As1 Cl6 Fr2 Tl1 (Fm3̄m) was studied in r2SCAN+rVV10 shifted to the HSE06 gap, where its α_direct at λ = 589 nm equals 3.4 per μm and its theoretical maximum power conversion efficiency of a 0.5 μm thick solar cell from direct absorption equals 23.7 %.

Within r2SCAN+U shifted to the HSE06 gap, the strontium manganese titanium oxide Sr₂MnTiO₆ (Pm3̄m) is found to have an α_direct at λ = 589 nm of 0.00 per μm and a theoretical maximum power conversion efficiency of a 0.5 μm thick solar cell from direct absorption of 10.5 %.

ZrTiF6 (R-3m) was studied in r2SCAN+U shifted to the HSE06 gap, where its α_direct at λ = 589 nm equals 14 per μm and its theoretical maximum power conversion efficiency of a 0.5 μm thick solar cell from direct absorption equals 14.5 %.

Within r2SCAN shifted to the HSE06 gap, P1 Pt1 Sb1 (P2₁3) is found to have an α_direct at λ = 589 nm of 47 per μm and a theoretical maximum power conversion efficiency of a 0.5 μm thick solar cell from direct absorption of 16.0 %.

MgTe (Fm-3m) was studied in r2SCAN shifted to the HSE06 gap with spin–orbit coupling, where its α_direct at λ = 589 nm equals 0.00 per μm and its theoretical maximum power conversion efficiency of a 0.5 μm thick solar cell from direct absorption equals 1.0 %.

Within r2SCAN shifted to the HSE06 gap, intermetallic LiHfNiAl (F4̄3m) is found to have an α_direct at λ = 589 nm of 74 per μm and a theoretical maximum power conversion efficiency of a 0.5 μm thick solar cell from direct absorption of 16.8 %.

cubic perovskite cesium cadmium bromide (Pm3̄m) was studied in r2SCAN+rVV10 shifted to the HSE06 gap, where its α_direct at λ = 589 nm equals 0.00 per μm and its theoretical maximum power conversion efficiency of a 0.5 μm thick solar cell from direct absorption equals 9.9 %.

Within r2SCAN+rVV10 shifted to the HSE06 gap, the rubidium silver zirconium sulfide RbAg₃ZrS₄ (P4̄3m) is found to have an α_direct at λ = 589 nm of 0.00 per μm and a theoretical maximum power conversion efficiency of a 0.5 μm thick solar cell from direct absorption of 2.2 %.

Ag3PO4 (P-43n) was studied in r2SCAN shifted to the HSE06 gap, where its α_direct at λ = 589 nm equals 0.38 per μm and its theoretical maximum power conversion efficiency of a 0.5 μm thick solar cell from direct absorption equals 9.0 %.

Within r2SCAN shifted to the HSE06 gap, the mercury gallium oxide HgGa₂O₄ (Fd3̄m) is found to have an α_direct at λ = 589 nm of 0.00 per μm and a theoretical maximum power conversion efficiency of a 0.5 μm thick solar cell from direct absorption of 17.9 %.

the lithium tantalum osmium germanide LiTaOsGe (F4̄3m) was studied in r2SCAN shifted to the HSE06 gap, where its α_direct at λ = 589 nm equals 0.00 per μm and its theoretical maximum power conversion efficiency of a 0.5 μm thick solar cell from direct absorption equals 8.2 %.

Within r2SCAN+rVV10 shifted to the HSE06 gap, Br6 H8 P2 Sn1 (Fm3̄m) is found to have an α_direct at λ = 589 nm of 0.00 per μm and a theoretical maximum power conversion efficiency of a 0.5 μm thick solar cell from direct absorption of 7.2 %.

TlAg3ZrTe4 (P-43m) was studied in r2SCAN+rVV10 shifted to the HSE06 gap, where its α_direct at λ = 589 nm equals 0.00 per μm and its theoretical maximum power conversion efficiency of a 0.5 μm thick solar cell from direct absorption equals 8.6 %.

Within r2SCAN shifted to the HSE06 gap with spin–orbit coupling, CsCl-type thallium bromide is found to have an α_direct at λ = 589 nm of 0.00 per μm and a theoretical maximum power conversion efficiency of a 0.5 μm thick solar cell from direct absorption of 11.6 %.

Within r2SCAN shifted to the HSE06 gap, half-Heusler niobium iron antimonide is found to have an α_direct at λ = 589 nm of 0.00 per μm and a theoretical maximum power conversion efficiency of a 0.5 μm thick solar cell from direct absorption of 9.7 %.

the barium bismuth iron oxide Ba₂BiFeO₆ (Fm3̄m) was studied in r2SCAN+U shifted to the HSE06 gap, where its α_direct at λ = 589 nm equals 0.50 per μm and its theoretical maximum power conversion efficiency of a 0.5 μm thick solar cell from direct absorption equals 12.3 %.